{"compound": "monoclinic (P21/c) HfO2 with Zr on 75% of the cation sites, with the dopants filling adjacent cation planes in turn, normal to the polar phase's c axis", "system": "stress-free, Zr24Hf8O64 cell", "method": "r2SCAN+rVV10", "shortest edge of the pseudocubic cell [Å]": 5.118, "middle edge of the pseudocubic cell [Å]": 5.221, "longest edge of the pseudocubic cell [Å]": 5.282}
{"compound": "t-HfO₂ (space group P42/nmc) with 6.25% Mo on the cation sublattice and 3.12% compensating cation vacancies per cation site", "system": "fully relaxed, single Hf₂₉Mo₂O₆₄ SQS", "method": "DFT-LDA", "remark": "not checked against measurements; the tetragonal cell is distorted, and is tetragonal only on average", "shortest edge of the pseudocubic cell [Å]": 5.002, "middle edge of the pseudocubic cell [Å]": 5.024, "longest edge of the pseudocubic cell [Å]": 5.114}
{"compound": "Sb-doped tetragonal (P42/nmc) Hf₀.₅Zr₀.₅O₂ with Sb on 12.5% of cation sites and compensating vacancies on 3.12% of O sites", "system": "fully relaxed, single Hf₁₄Zr₁₄Sb₄O₆₂ SQS", "method": "HSE", "remark": "not checked against measurements; the tetragonal cell is distorted, and is tetragonal only on average", "shortest edge of the pseudocubic cell [Å]": 5.084, "middle edge of the pseudocubic cell [Å]": 5.122, "longest edge of the pseudocubic cell [Å]": 5.245}
{"compound": "monoclinic (P21/c) ZrO2 with uncompensated vacancies on 1.56% of the O sites", "system": "clamped to the polar phase's (111) plane at +2% biaxial strain, in its own lowest orientation, Zr32O63 cell", "method": "GGA-PBEsol", "remark": "not checked against measurements", "shortest edge of the pseudocubic cell [Å]": 4.955, "middle edge of the pseudocubic cell [Å]": 5.108, "longest edge of the pseudocubic cell [Å]": 5.335}
{"compound": "scandium and vanadium co-doped tetragonal-phase ZrO₂ (P42/nmc), at 6.25% and 6.25% of cation sites, respectively", "system": "fully relaxed, single Zr₂₈Sc₂V₂O₆₄ SQS", "method": "r2SCAN+rVV10", "remark": "not checked against measurements", "shortest edge of the pseudocubic cell [Å]": 5.073, "middle edge of the pseudocubic cell [Å]": 5.090, "longest edge of the pseudocubic cell [Å]": 5.197}
{"compound": "P21/c ZrO₂ with 6.25% of the cations replaced by Al, charge-balanced by O vacancies at 1.56% site concentration", "system": "on a (111) polar-phase template at +2% epitaxial strain, in its own energetically favored orientation, one Zr₃₀Al₂O₆₃ quasirandom configuration", "method": "DFT-LDA", "remark": "not checked against measurements", "shortest edge of the pseudocubic cell [Å]": 4.917, "middle edge of the pseudocubic cell [Å]": 5.062, "longest edge of the pseudocubic cell [Å]": 5.259}
{"compound": "Si-substituted Pbca ZrO₂ (antipolar orthorhombic), Si/(all cations) = 6.25%", "system": "on a (111) polar-phase template at 0% epitaxial strain, in its own energetically favored orientation, one Zr₃₀Si₂O₆₄ quasirandom configuration", "method": "r2SCAN+rVV10", "remark": "not checked against measurements", "shortest edge of the pseudocubic cell [Å]": 5.040, "middle edge of the pseudocubic cell [Å]": 5.076, "longest edge of the pseudocubic cell [Å]": 5.233}
{"compound": "antipolar Pbca phase of ZrO₂ with Y substituted on 6.25% of the cation sites and 1.56% of the O sites vacant for charge compensation", "system": "on a (111) polar-phase template at +2% epitaxial strain, in its own energetically favored orientation, one Zr₃₀Y₂O₆₃ quasirandom configuration", "method": "r²SCAN", "remark": "not checked against measurements", "shortest edge of the pseudocubic cell [Å]": 5.113, "middle edge of the pseudocubic cell [Å]": 5.166, "longest edge of the pseudocubic cell [Å]": 5.318}
{"compound": "calcium and molybdenum co-doped tetragonal-phase HfO₂ (P42/nmc), at 6.25% and 6.25% of cation sites, respectively", "system": "fully relaxed, single Hf₂₈Ca₂Mo₂O₆₄ SQS", "method": "r²SCAN", "remark": "not checked against measurements; the tetragonal cell is distorted, and is tetragonal only on average", "shortest edge of the pseudocubic cell [Å]": 5.085, "middle edge of the pseudocubic cell [Å]": 5.113, "longest edge of the pseudocubic cell [Å]": 5.185}
{"compound": "monoclinic (P21/c) ZrO₂ with Y on 6.25% and Gd on 6.25% of cation sites and compensating vacancies on 3.12% of O sites", "system": "fully relaxed, single Zr₂₈Y₂Gd₂O₆₂ SQS", "method": "HSE", "remark": "not checked against measurements", "shortest edge of the pseudocubic cell [Å]": 5.194, "middle edge of the pseudocubic cell [Å]": 5.226, "longest edge of the pseudocubic cell [Å]": 5.348}
{"compound": "P21/c Hf₀.₅Zr₀.₅O₂ with 18.8% of the cations replaced by Eu, charge-balanced by O vacancies at 4.69% site concentration", "system": "fully relaxed, single Hf₁₃Zr₁₃Eu₆O₆₁ SQS", "method": "HSE", "remark": "not checked against measurements", "shortest edge of the pseudocubic cell [Å]": 5.225, "middle edge of the pseudocubic cell [Å]": 5.234, "longest edge of the pseudocubic cell [Å]": 5.363}
{"compound": "Lu-doped tetragonal (P42/nmc) ZrO₂ with Lu on 6.25% of cation sites and compensating vacancies on 1.56% of O sites", "system": "on a (111) polar-phase template at +2% epitaxial strain, in its own energetically favored orientation, one Zr₃₀Lu₂O₆₃ quasirandom configuration", "method": "DFT-LDA", "remark": "not checked against measurements", "shortest edge of the pseudocubic cell [Å]": 5.074, "middle edge of the pseudocubic cell [Å]": 5.085, "longest edge of the pseudocubic cell [Å]": 5.160}
{"compound": "Ba-doped tetragonal (P42/nmc) HfO₂ with Ba on 3.12% of cation sites and compensating vacancies on 1.56% of O sites", "system": "fully relaxed, single Hf₃₁BaO₆₃ SQS", "method": "r²SCAN", "remark": "not checked against measurements; the tetragonal cell is distorted, and is tetragonal only on average", "shortest edge of the pseudocubic cell [Å]": 5.104, "middle edge of the pseudocubic cell [Å]": 5.117, "longest edge of the pseudocubic cell [Å]": 5.143}
{"compound": "tetragonal Hf₀.₂₅Zr₀.₇₅O₂:Ge (P42/nmc, Ge at 3.12% of cations)", "system": "fully relaxed, single Zr₂₄Hf₇GeO₆₄ SQS", "method": "DFT-LDA", "remark": "not checked against measurements", "shortest edge of the pseudocubic cell [Å]": 5.024, "middle edge of the pseudocubic cell [Å]": 5.025, "longest edge of the pseudocubic cell [Å]": 5.096}
{"compound": "tetragonal (P42/nmc) ZrO2 with Sr on 6.25% of the cation sites and compensating vacancies on 3.12% of the O sites", "system": "stress-free, one quasi-random Zr30Sr2O62 cell", "method": "r2SCAN+rVV10", "remark": "not checked against measurements", "shortest edge of the pseudocubic cell [Å]": 5.111, "middle edge of the pseudocubic cell [Å]": 5.127, "longest edge of the pseudocubic cell [Å]": 5.178}
{"compound": "ZrO₂:Nb,N (P21/c monoclinic) with 6.25% cation-site Nb and 3.12% anion-site N", "system": "fully relaxed, single Zr₃₀Nb₂O₆₂N₂ SQS", "method": "r²SCAN", "remark": "not checked against measurements", "shortest edge of the pseudocubic cell [Å]": 5.144, "middle edge of the pseudocubic cell [Å]": 5.210, "longest edge of the pseudocubic cell [Å]": 5.334}
{"compound": "antipolar orthorhombic (Pbca) Hf0.5Zr0.5O2 with Ce on 6.25% of the cation sites", "system": "clamped to the polar phase's (111) plane at -2% biaxial strain, in its own lowest orientation, one quasi-random Hf15Zr15Ce2O64 cell", "method": "r2SCAN+rVV10", "remark": "not checked against measurements", "shortest edge of the pseudocubic cell [Å]": 5.014, "middle edge of the pseudocubic cell [Å]": 5.053, "longest edge of the pseudocubic cell [Å]": 5.218}
{"compound": "Gd-doped tetragonal (P42/nmc) Hf₀.₅Zr₀.₅O₂ with Gd on 6.25% of cation sites and compensating vacancies on 1.56% of O sites", "system": "on a (001) polar-phase template at +2% epitaxial strain, in its own energetically favored orientation, one Hf₁₅Zr₁₅Gd₂O₆₃ quasirandom configuration", "method": "r2SCAN+rVV10", "remark": "not checked against measurements; the tetragonal cell is distorted, and is tetragonal only on average", "shortest edge of the pseudocubic cell [Å]": 5.156, "middle edge of the pseudocubic cell [Å]": 5.159, "longest edge of the pseudocubic cell [Å]": 5.374}
{"compound": "monoclinic (P21/c) Hf0.5Zr0.5O2 with Mg on 6.25% of the cation sites and compensating vacancies on 3.12% of the O sites", "system": "clamped to the polar phase's (111) plane at 0% biaxial strain, in its own lowest orientation, one quasi-random Hf15Zr15Mg2O62 cell", "method": "GGA-PBEsol", "remark": "not checked against measurements; the monoclinic phase is strongly distorted", "shortest edge of the pseudocubic cell [Å]": 5.068, "middle edge of the pseudocubic cell [Å]": 5.153, "longest edge of the pseudocubic cell [Å]": 5.341}
{"compound": "antipolar orthorhombic (Pbca) HfO2 with Ca on 3.12% of the cation sites and compensating vacancies on 1.56% of the O sites", "system": "clamped to the polar phase's (111) plane at -3% biaxial strain, in its own lowest orientation, one quasi-random Hf31CaO63 cell", "method": "GGA-PBEsol", "remark": "not checked against measurements", "shortest edge of the pseudocubic cell [Å]": 4.948, "middle edge of the pseudocubic cell [Å]": 5.020, "longest edge of the pseudocubic cell [Å]": 5.167}
{"compound": "monoclinic (P21/c) ZrO2 with Gd on 12.5% of the cation sites, Ge on 6.25% of the cation sites and compensating vacancies on 3.12% of the O sites", "system": "stress-free, one quasi-random Zr26Gd4Ge2O62 cell", "method": "HSE", "remark": "not checked against measurements", "shortest edge of the pseudocubic cell [Å]": 5.155, "middle edge of the pseudocubic cell [Å]": 5.207, "longest edge of the pseudocubic cell [Å]": 5.382}
{"compound": "antipolar orthorhombic (Pbca) ZrO2 with In on 12.5% of the cation sites and Ta on 12.5% of the cation sites", "system": "stress-free, one quasi-random Zr24In4Ta4O64 cell", "method": "DFT-LDA", "remark": "not checked against measurements", "shortest edge of the pseudocubic cell [Å]": 4.974, "middle edge of the pseudocubic cell [Å]": 5.025, "longest edge of the pseudocubic cell [Å]": 5.196}
{"compound": "P21/c monoclinic phase of HfO₂ with Y dopants on 6.25% of cation sites and Ta co-dopants on 6.25%", "system": "fully relaxed, single Hf₂₈Y₂Ta₂O₆₄ SQS", "method": "DFT-LDA", "remark": "not checked against measurements", "shortest edge of the pseudocubic cell [Å]": 5.058, "middle edge of the pseudocubic cell [Å]": 5.153, "longest edge of the pseudocubic cell [Å]": 5.219}
{"compound": "tetragonal (P42/nmc) HfO2", "system": "clamped to the polar phase's (011) plane at +3% biaxial strain, in its own lowest orientation", "method": "DFT-LDA", "remark": "not checked against measurements; the tetragonal cell is distorted, and is tetragonal only on average", "shortest edge of the pseudocubic cell [Å]": 4.987, "middle edge of the pseudocubic cell [Å]": 4.987, "longest edge of the pseudocubic cell [Å]": 5.338}